Calculated properties

compound; system; functional; remark; standard Gibbs energy change at 25 °C [kJ mol⁻¹]
aqueous conversion of [TiO(C3H2O4)(OH)2]²⁻ (distorted square pyramidal, singlet, ligand bound by 2 carboxyl O) to [TiO(C3H2O4)(OH)2(H2O)]²⁻ (octahedral, singlet, ligand bound by 2 carboxyl O); "balanced by liquid water; ligand, in any protonation state: malonate"; PBE0-D3(BJ)/SMD//B3LYP-D4 with no outer waters; not checked against measurements; 22.1
aqueous conversion of [Cu(NH3)4(H2O)2]²⁺ (octahedral, doublet) to [Cu(NH3)4(H2O)]²⁺ (square pyramidal, doublet); balanced with H2O(l); LC-ωPBE-D3(BJ)/SMD//B3LYP-D4 with no outer waters; not checked against measurements; -9.7
the aqueous conversion of [Ru(C4H4O5)(H2O)4]⁺ (octahedral, doublet, ligand bound by 1 alcohol O and 1 carboxyl O, protonated at carboxyl O) to [Ru(C4H5O5)(OH)(H2O)4]⁺ (octahedral, doublet, ligand bound by 1 carboxyl O, protonated at alcohol O and carboxyl O); "balanced by liquid water; ligand, in any protonation state: L-malate"; LC-ωPBE-D3(BJ)/SMD//B3LYP-D4 with no outer waters; not checked against measurements; 29.7
the aqueous conversion of [CuF2(H2O)4] (octahedral, doublet) to [CuF2(H2O)2] (square planar, doublet); balanced by liquid water; ωB97M-V/SMD//B3LYP-D4 with no outer waters; not checked against measurements; -1.0
aqueous conversion of [Cu(C2H3O3)(H2O)4]⁺ (octahedral, doublet, ligand bound by 1 alcohol OH and 1 carboxyl O, protonated at coordinated alcohol O) to [Cu(C2H3O3)(H2O)3]⁺ (square pyramidal, doublet, ligand bound by 1 alcohol OH and 1 carboxyl O, protonated at coordinated alcohol O); "balanced by liquid water; ligand, in any protonation state: glycolate"; ωB97M-V/SMD//B3LYP-D4 with no outer waters; not checked against measurements; 0.1
change from [Sn(OH)4(H2O)2] (distorted octahedron, spin multiplicity 1) to [Sn(OH)4(H2O)] (trigonal bipyramid, spin multiplicity 1) in aqueous medium; balanced with H2O(l); LC-ωPBE-D3(BJ)/SMD//B3LYP-D4 with no outer waters; not checked against measurements; 1.5
the aqueous conversion of [Zn(C2H4NO2)(H2O)4]⁺ (octahedral, singlet, ligand bound by 1 O on N and 1 carbonyl O, protonated at amide N) to [Zn(C2H4NO2)(H2O)3]⁺ (trigonal bipyramidal, singlet, ligand bound by 1 O on N and 1 carbonyl O, protonated at amide N); "balanced by liquid water; ligand, in any protonation state: acetohydroxamate"; r²SCAN-D4/SMD//B3LYP-D4 with no outer waters; not checked against measurements; 7.6
the aqueous conversion of [Co(C3H6NO3)(H2O)4]⁺ (octahedral, quartet, ligand bound by 1 amine N and 1 carboxyl O, protonated at alcohol O) to [Co(C3H6NO3)(H2O)3]⁺ (octahedral, quartet, ligand bound by 1 alcohol OH, 1 amine N and 1 carboxyl O, protonated at coordinated alcohol O); "balanced by liquid water; ligand, in any protonation state: L-serinate"; ωB97M-V/SMD//B3LYP-D4 with 12 explicit outer waters and a learned potential's vibrations; "not checked against measurements; unsure by about 10 kJ/mol"; 14.0
the aqueous conversion of [Y(OH)2(H2O)5]⁺ (capped octahedral, singlet) to [Y(OH)2(H2O)6]⁺ (dodecahedral, singlet); balanced by liquid water; PBE0-D3(BJ)/SMD//B3LYP-D4 with no outer waters; not checked against measurements; 8.1
the aqueous conversion of [Fe(C6H5N3)(H2O)5]³⁺ (octahedral, sextet, ligand bound by 1 ring N, protonated at ring N) to [Fe(C6H6N3)(OH)(H2O)4]³⁺ (octahedral, sextet, ligand bound by 1 ring N, protonated at ring N ×2); "balanced by liquid water; ligand, in any protonation state: benzotriazole"; LC-ωPBE-D3(BJ)/SMD//B3LYP-D4 with no outer waters; not checked against measurements; 26.5
the aqueous conversion of [Zn(CN)(H2O)5]⁺ (octahedral, singlet, ligand bound by 1 C) to [Zn(CN)(H2O)3]⁺ (tetrahedral, singlet, ligand bound by 1 C); "balanced by liquid water; ligand, in any protonation state: cyanide"; r²SCAN-D4/SMD//B3LYP-D4 with no outer waters; not checked against measurements; 8.0
the aqueous conversion of [Ti(C4H4O6)(OH)2(H2O)2] (distorted octahedral, singlet, ligand bound by 1 alcohol O and 1 carboxyl O, protonated at alcohol O and carboxyl O) to [Ti(C4H3O6)(OH)(H2O)2] (octahedral, singlet, ligand bound by 1 alcohol O and 2 carboxyl O, protonated at alcohol O); "balanced by liquid water; ligand, in any protonation state: L-tartrate"; PBE0-D3(BJ)/SMD//B3LYP-D4 with no outer waters; not checked against measurements; 3.0